Calculated properties

EAM (force field) gives rhombohedral PtAgCu2 (No. 166) a volume per atom of 13.8 Å³ per atom.
DFT-PBEsol gives orthorhombic RuCo4Al2Si3 (No. 38) a volume per atom of 11.1 Å³ per atom.
SevenNet-l3i5 (machine-learned potential) predicts that tetragonal SrCaAg2F8 (No. 97) has a volume per atom of 15.2 Å³ per atom.
PET-OMat-S (machine-learned potential) gives tetragonal Y4HfN5 (No. 87) a volume per atom of 13.9 Å³ per atom.
DFT-PBEsol predicts that V3SiC (Pnma) has a volume per atom of 11.2 Å³ per atom.
EAM (force field) gives orthorhombic Ni5Ag3 (No. 69) a volume per atom of 13.8 Å³ per atom.
SevenNet-l3i5 (machine-learned potential) predicts that cubic RhCoZnAl (No. 216) has a volume per atom of 12.9 Å³ per atom.
PET-OMAD-S (machine-learned potential) predicts that orthorhombic YCu2Al2 (No. 69) has a volume per atom of 17.0 Å³ per atom.